First-principles data

formula & symmetry & case & functional & remark & result \\
\hline
bismuth cobalt fluoride (BiCo$_2$F$_9$) & C2 & - & r2SCAN+U & without LO-TO splitting & maximum zone-center phonon frequency (no LO-TO splitting) 594 cm-1 \\
potassium iron selenide (KFeSe$_2$) & C2/c & temp. 300 K & r2SCAN+rVV10 & - & median velocity of phonons carrying heat along the worst-conducting direction 1.1 km/s; median lifetime of the phonons responsible for heat conduction along the hardest heat-flow direction 6.2 ps \\
BaAl$_4$As$_2$O$_{12}$ & I4/m & - & DFT-r2SCAN & - & ω$_{max}$ 876 cm-1; frequency of the highest longitudinal optical (LO) mode at the Γ point 869 cm-1; phonon band center 465 cm-1; Θ$_D$ from the first moment of the phonon DOS 892 K; largest gap in the vibrational density of states (VDOS) 0 cm-1; zero-point energy 86.4 meV/atom \\
intermetallic HfSn$_2$ & P6$_2$22 & - & PBEsol + SOC & - & TCR at 300 K 0.35 % per K; 77 K resistivity 3.9 micro-ohm cm; ρ$_{wire}$ (8 nm, 300 K, best of three axes) 36 micro-ohm cm; current-weighted electron mean free path at 300 K 8.7 nm; Drude momentum relaxation time at 300 K 12 fs; electronic contribution to the thermal conductivity at 300 K (Wiedemann–Franz law) 36 W/(m·K) \\
stannite-type AZTS & - & electrons as charge carriers & HSE06 + SOC & - & thermopower at 300 K for a doping level of 1e+18 cm⁻³ -280 μV K⁻¹; thermopower at 300 K for a doping level of 1e+19 cm⁻³ -112 μV K⁻¹; thermopower at 300 K for a doping level of 1e+20 cm⁻³ -31 μV K⁻¹ \\
KAsSe2 & Cc & - & r2SCAN+rVV10 and r2SCAN & signs depend on the cell's orientation & piezoelectric constant e$_{31}$ 0.03 C/m²; piezoelectric constant e$_{32}$ 0.16 C/m²; piezoelectric constant e$_{33}$ 0.16 C/m²; piezoelectric constant e$_{35}$ -0.08 C/m² \\
intermetallic SrPtIn$_2$ & Cmcm & - & DFT-r2SCAN & - & centroid of the Sr-projected phonon DOS 108 cm-1; centroid of the Pt-projected phonon DOS 86 cm-1; centroid of the In-projected phonon DOS 106 cm-1 \\
Ga2Te2Se & Cc & holes & r2SCAN + SOC & - & thermopower at 900 K for a doping level of 1e+18 cm⁻³ 631 μV K⁻¹; thermopower at 900 K for a doping level of 1e+19 cm⁻³ 436 μV K⁻¹; thermopower at 900 K for a doping level of 1e+20 cm⁻³ 251 μV K⁻¹; thermopower at 900 K for a doping level of 1e+21 cm⁻³ 103 μV K⁻¹ \\
NiV(PO$_4$)$_2$ & P2$_1$/m & - & r2SCAN+U & without LO-TO splitting & maximum zone-center phonon frequency (no LO-TO splitting) 1258 cm-1 \\
copper ruthenium oxide (CuRu$_3$O$_{12}$) & R3c & - & DFT-r2SCAN & - & average volume per atom 18.1 Å3/atom \\
WCl3 & P1 & at 300 K & r2SCAN+U+rVV10 & - & median heat-carrier MFP 31 nm; median group velocity of heat-carrying phonons 1.4 km/s; median lifetime of heat-carrying phonons 22 ps \\
hexagonal lithium cadmium borate & - & temp. 300 K & DFT-r2SCAN & - & percentage ratio of third-order to harmonic forces under classical thermal sampling 16; percentage of the inverse lifetime of heat-carrying phonons due to four-phonon collisions 17; coherence contribution to lattice thermal conductivity in percent 5 \\
Ag2PdP2O7 & C2/c & - & DFT-r2SCAN & without LO-TO splitting & maximum zone-center phonon frequency (no LO-TO splitting) 1163 cm-1 \\
Bi2O2Se & I4/mmm & - & HSE06 + SOC & - & intrinsic a-axis thermopower at 600 K -282 μV K⁻¹; intrinsic a-axis thermopower at 900 K -200 μV K⁻¹; thermoelectric power of the undoped crystal parallel to the c axis at 600 K -674 μV K⁻¹; thermoelectric power of the undoped crystal parallel to the c axis at 900 K -442 μV K⁻¹ \\
copper manganese oxide (CuMnO$_3$) & P$\bar{1}$ & temp. 300 K & r2SCAN+U & - & frequency below which phonons contribute 50% of κ$_L$ in 100 nm grains 111 cm-1; frequency below which phonons contribute 90% of κ$_L$ in 100 nm grains 275 cm-1 \\
Cu$_2$SiSe$_2$S & Cmc2$_1$ & temp. 300 K & DFT-r2SCAN & - & frequency ω at which the normalized cumulative κ$_L$ reaches 50% 29 cm-1; frequency ω at which the normalized cumulative κ$_L$ reaches 90% 58 cm-1 \\
zirconium palladium aluminum antimonide (Zr$_2$Pd$_2$AlSb) & I$\bar{4}$2d & electrons as charge carriers & r2SCAN + SOC & The undoped crystal's own electrons and holes change the coefficient by 10 μV/K or more up to 10¹⁸ per cm³ at 600 K and up to 10¹⁹ at 900 K, and the second set's often at heavier doping and lower temperature too. Those values hang on the gap, and on giving electrons and holes the same relaxation time. HSE06 gives these bands a gap of 0.79 eV & thermopower at 600 K for a doping level of 1e+18 cm⁻³ -547 μV K⁻¹; thermopower at 600 K for a doping level of 1e+19 cm⁻³ -450 μV K⁻¹; thermopower at 600 K for a doping level of 1e+20 cm⁻³ -258 μV K⁻¹; thermopower at 600 K for a doping level of 1e+21 cm⁻³ -93 μV K⁻¹ \\
ZnS2O6F2 & P-3 & - & r2SCAN+rVV10 & - & centroid of the Zn-projected phonon DOS 167 cm-1; centroid of the S-projected phonon DOS 693 cm-1; centroid of the O-projected phonon DOS 528 cm-1; centroid of the F-projected phonon DOS 362 cm-1 \\
barium strontium telluride (BaSr$_5$Te$_6$) & C2/m & temp. 600 K & r2SCAN+rVV10 & - & lattice thermal conductivity along the a axis 3.2 W/(m·K); κ$_L$,b 3.0 W/(m·K); LTC along the c-axis 3.3 W/(m·K) \\
La$_3$NS$_3$ & Pnma & electrons as charge carriers & HSE06 + SOC & - & thermopower at 600 K for a doping level of 1e+18 cm⁻³ -515 μV K⁻¹; thermopower at 600 K for a doping level of 1e+19 cm⁻³ -319 μV K⁻¹; thermopower at 600 K for a doping level of 1e+20 cm⁻³ -142 μV K⁻¹ \\
orthorhombic lanthanum orthotantalate & - & electrons as charge carriers & HSE06 + SOC & - & thermopower at 600 K for a doping level of 1e+18 cm⁻³ -710 μV K⁻¹; thermopower at 600 K for a doping level of 1e+19 cm⁻³ -512 μV K⁻¹; thermopower at 600 K for a doping level of 1e+20 cm⁻³ -318 μV K⁻¹; thermopower at 600 K for a doping level of 1e+21 cm⁻³ -144 μV K⁻¹ \\
calcium zinc oxide (CaZnO$_2$) & Pna2$_1$ & temp. 300 K & DFT-r2SCAN & - & a-axis κ$_{ph}$ within one 100 nm crystallite 4.1 W/(m·K); lattice contribution to the thermal conductivity along b within one grain of size 100 nm 4.3 W/(m·K); intragranular κ$_{lat}$ along the c axis (grain size 100 nm) 6.5 W/(m·K) \\
SrAgScTe3 & P21/m & holes & r2SCAN + SOC & The undoped crystal's own electrons and holes change the coefficient by 10 μV/K or more up to 10¹⁸ per cm³ at 600 K and up to 10¹⁹ at 900 K, and the second set's often at heavier doping and lower temperature too. Those values hang on the gap, and on giving electrons and holes the same relaxation time. r2SCAN usually makes a gap too narrow. HSE06 gives these bands a gap of 0.81 eV & thermopower at 300 K for a doping level of 1e+18 cm⁻³ 401 μV K⁻¹; thermopower at 300 K for a doping level of 1e+19 cm⁻³ 213 μV K⁻¹; thermopower at 300 K for a doping level of 1e+20 cm⁻³ 81 μV K⁻¹; thermopower at 300 K for a doping level of 1e+21 cm⁻³ 28 μV K⁻¹ \\
Nb5Ge & Cmmm & - & DFT-r2SCAN & - & Drude plasma frequency 3.7 eV; rms Fermi velocity 0.37 ×10⁶ m/s; Allen–Dynes logarithmically averaged phonon energy 16 meV; Allen–Dynes root-mean-square phonon frequency ω$_2$ 19 meV; Eliashberg function moment 2∫ω α²F(ω) dω 200 meV²; phonon energy at which the cumulative electron-phonon coupling λ(ω) reaches half its total 18 meV \\